DFT results

Compound & Case & Functional & Remark & Result \\
\hline
amorphous In-Zn-O with In:Zn = 2:1 & In atom (bonded to 6 O; 3.94 Å from the defect) at an O vacancy (charge +2; the missing O was bonded to 2 In and 1 Zn; nearest metals Zn at 1.5 Å, In at 2.1 Å, Zn at 2.7 Å, In at 2.9 Å and Zn at 3.1 Å) & r²SCAN & such values missed their lab check, which had only other elements; a learned potential made the glass & C_Q (e²qQ/h) of ¹¹⁵In 336 MHz; asymmetry ηQ of the quadrupole coupling tensor 0.47 \\
Si(100)-2×1 surface saturated with H–Si–Si–OH dimers, all oriented the same way within a row & O atom (in COS; bonded to C, and to Si of the surface) of reacted COS (inserted into a surface Si-Si bond), at a coverage of 0.85/nm² & r2SCAN ΔSCF on r2SCAN+rVV10 geometries & its lab check passed, but had no case like this; the surface is metastable, as it has a lower form; other products may be lower & O 1s core-level binding energy (CLBE, from the surface's pre-adsorption vacuum level, aligned to one measured peak) 536.74 eV \\
extra W atom in ordinary-density amorphous SiO2 built by bond switching & q = +1, average of the lowest-energy sites of the cells & r²SCAN & the glass is a bond-switching model & W Bader charge 1.39 e; spin moment of the whole cell (N↑ − N↓) 2 μ_B \\
gas-phase ion-pair formation e⁻ + PMe2(SiMe3) → PMe(SiMe3)⁺ (rearranged) + CH3⁻ + e⁻ & - & r2SCAN-D4//ωB97X-D3(BJ) & not checked against measurements & thermochemical threshold at 0 K 9.92 eV \\